With r²SCAN, we obtain for NiCuZn in Pmm2 a crystal density of 8.98 g/cm^3, a ΔE vs. competing phases of 32 meV atom⁻¹, a cohesive energy (E_coh) of 3.48 eV/atom and an electronic DOS g(EF) of 0.32 per eV per atom.
Calculations on BaFe₂Se₄ in I4/m with r²SCAN yield a crystal density of 5.14 g/cm^3 and a cohesive energy (E_coh) of 4.09 eV/atom.
With rev-vdW-DF2, we obtain for MoTeSe in P6₃mc a crystal density of 7.35 g/cm^3 and a ΔE vs. competing phases of 21 meV atom⁻¹.
Calculations on Na2SnP2 in Cmc21 with r2SCAN+rVV10 yield a crystal density of 3.22 g/cm^3, a ΔE vs. competing phases of 77 meV atom⁻¹ and a cohesive energy (E_coh) of 2.93 eV/atom.
Calculations on Ba₂MoO₄ in I4/mmm with r²SCAN yield a crystal density of 6.57 g/cm^3, a cohesive energy (E_coh) of 5.71 eV/atom and an electronic DOS g(EF) of 0.185 per eV per atom.
With r2SCAN+rVV10, we obtain for α-quartz GeO₂ in P3₁21 a crystal density of 4.39 g/cm^3, a ΔE vs. competing phases of 102 meV atom⁻¹ and a cohesive energy (E_coh) of 5.05 eV/atom. As measured, it has a density of 4.228 g/cm³ (α-quartz type, 298 K) and a cohesive energy of 4.9094 eV per atom (hexagonal, 0 K).
With GGA-PBEsol, we obtain for CH2N2 in Fdd2 a crystal density of 2.58 g/cm^3.
With vdW-DF3-opt2, we obtain for La2TeI2 in R-3m a crystal density of 5.79 g/cm^3, a ΔE vs. competing phases of 3 meV atom⁻¹ and an electronic DOS g(EF) of 0.55 per eV per atom.
With rev-vdW-DF2, we obtain for CdGeO3 ilmenite in R-3 a crystal density of 6.70 g/cm^3 and a ΔE vs. competing phases of 6 meV atom⁻¹. In the lab, CdGeO3 (diopside type, C2/c) shows a density of 5.7 g/cm³ (direct density measurement).
With r2SCAN+rVV10, we obtain for ordered Rb₀.₅Li₀.₅Cl in Cmcm a crystal density of 2.60 g/cm^3, a ΔE vs. competing phases of -4 meV atom⁻¹ and a cohesive energy (E_coh) of 3.48 eV/atom.
Calculations on In₂(CN₂)₃ in R-3c with r²SCAN yield a crystal density of 3.75 g/cm^3, a ΔE vs. competing phases of -2 meV atom⁻¹ and a cohesive energy (E_coh) of 5.16 eV/atom.
Calculations on Sr₂AsCl in R-3m with r²SCAN yield a crystal density of 3.79 g/cm^3 and a ΔE vs. competing phases of 14 meV atom⁻¹.
With r²SCAN, we obtain for ReAlGe in I4mm a crystal density of 11.14 g/cm^3 and a cohesive energy (E_coh) of 5.22 eV/atom.
With r2SCAN+rVV10, we obtain for Sr₂Cd₂I in P6₃/mmc a crystal density of 4.93 g/cm^3, a cohesive energy (E_coh) of 2.40 eV/atom and an electronic DOS g(EF) of 0.52 per eV per atom.
With r2SCAN+rVV10, we obtain for Ba₃HfS₅ in I4/mcm a crystal density of 4.82 g/cm^3, a ΔE vs. competing phases of 38 meV atom⁻¹ and a cohesive energy (E_coh) of 5.47 eV/atom.
Calculations on CaLaPd in Pnma with r²SCAN yield a crystal density of 5.50 g/cm^3, a cohesive energy (E_coh) of 3.90 eV/atom and an electronic DOS g(EF) of 0.858 per eV per atom.
With r2SCAN+rVV10, we obtain for NaBe₂As₂ in I4/mmm a crystal density of 3.70 g/cm^3, a ΔE vs. competing phases of 50 meV atom⁻¹, a cohesive energy (E_coh) of 3.36 eV/atom and an electronic DOS g(EF) of 0.16 per eV per atom.
With r2SCAN+rVV10, we obtain for Ga₃Te₄Cl in P2₁/m a crystal density of 5.03 g/cm^3, a ΔE vs. competing phases of 21 meV atom⁻¹ and a cohesive energy (E_coh) of 3.10 eV/atom.
Calculations on InAl₂AsTe₃ in Pmm2 with GGA-PBE yield a crystal density of 4.67 g/cm^3, a ΔE vs. competing phases of 38 meV atom⁻¹ and a cohesive energy (E_coh) of 3.15 eV/atom.
Calculations on NdPt₆B₂ in P6/mmm with r2SCAN+rVV10 yield a crystal density of 14.94 g/cm^3, a ΔE vs. competing phases of -56 meV atom⁻¹ and an electronic DOS g(EF) of 0.31 per eV per atom.
Calculations on Mg2RuH6 in Fm-3m with r²SCAN yield a crystal density of 3.59 g/cm^3, a ΔE vs. competing phases of -94 meV atom⁻¹ and a cohesive energy (E_coh) of 3.04 eV/atom.
With GGA-PBE, we obtain for Rb₂Au₄Pb in F-43m a crystal density of 7.43 g/cm^3, a ΔE vs. competing phases of 52 meV atom⁻¹, a cohesive energy (E_coh) of 2.60 eV/atom and an electronic DOS g(EF) of 0.19 per eV per atom.
With r²SCAN, we obtain for BaCdO2 in Cmc21 a crystal density of 6.64 g/cm^3 and a cohesive energy (E_coh) of 4.20 eV/atom.
Calculations on Li₃NbO₄ in Pmn2₁ with r²SCAN yield a crystal density of 3.31 g/cm^3 and a cohesive energy (E_coh) of 5.42 eV/atom.